Computed values

Task: estimate the rev-vdW-DF2 result for an interstitial P atom beneath the tetragonal WSi$_2$(112) surface with Si termination (P: 1.2 at./nm², strongest-binding site 2.15–4.3 Å deep) (remark: metastable, as a structure with a displaced host atom lies over 1 eV lower).
Answer: maximum host-atom displacement 1.09 Å and elastic energy of the host crystal 5.13 eV

Task: estimate the rev-vdW-DF2 result for H at the transition state for diffusion into the ferromagnetic Ni(111) surface (10.5 H/nm² (5/cell), weakest-bound adatom, surface ↔ subsurface (≤ 2.15 Å deep), most stable site of each, rest on the surface).
Answer: maximum host-atom displacement induced by all H atoms in the cell 0.18 Å and substrate deformation energy per supercell caused by all its H atoms 0.29 eV

Q: What does rev-vdW-DF2 give for sub-surface interstitial H below Co(0001) in its ferromagnetic state (most favorable subsurface site in the 2.15–4.3 Å depth range for the most weakly adsorbed atom at a coverage of 10.5 H atoms per nm² (5 per supercell), the rest left on the surface)?
A: The maximum host-atom displacement induced by all H atoms in the cell is 0.05 Å and the substrate deformation energy per supercell caused by all its H atoms is 0.08 eV.

Task: estimate the rev-vdW-DF2 result for subsurface P_i beneath Si/Ti-terminated TiSi(210) (axes b < c < a, 1.0 P atoms/nm², most stable site 2.15 to 4.3 Å deep) (remark: metastable, as a structure with a displaced host atom lies over 1 eV lower).
Answer: maximum host-atom displacement 0.39 Å and elastic energy of the host crystal 1.41 eV